Calculated properties

Within DFT (LDA), Te substituting for B in zinc-blende BP (F-43m) (1 in 27) (remark: doubtful: it includes the strain energy of another functional's geometry) is found to have a substitution energy of 7.6 eV. Cd substituting for Bi in Bi4Si3O12 (I-43d) (1 in 8) was studied in DFT-PBEsol, where its substitution energy equals 2.5 eV. A platinum substitutional on indium in delafossite silver indium oxide (site fraction 1/7) was studied in LAK (remark: doubtful: it includes the strain energy of another functional's geometry), where its substitution energy equals 3.9 eV. An yttrium substitutional on strontium in cubic SrAuP (P2_13) (site fraction 1/8) was studied in DFT-PBEsol, where its substitution energy equals 0.3 eV. Within hybrid DFT (HSE06), a manganese substitutional on titanium in cubic strontium titanium oxide (site fraction 1/8) (remark: doubtful: it includes the strain energy of another functional's geometry) is found to have a substitution energy of 5.0 eV. Within DFT (LDA), a nickel substitutional on chromium in trigonal CrTiWN3 (P3m1) (site fraction 1/4) (remark: doubtful: it includes the strain energy of another functional's geometry) is found to have a substitution energy of 3.3 eV. Within DFT (r2SCAN), a phosphorus substitutional on carbon in tetragonal Si4CGe3 (I-42m) (site fraction 1/8) (remark: doubtful) is found to have a substitution energy of -0.4 eV. Within DFT (r2SCAN), an antimony substitutional on germanium in monoclinic ordered WGe0.5Si1.5 (P2_1/m) (site fraction 1/4) is found to have a substitution energy of 1.8 eV.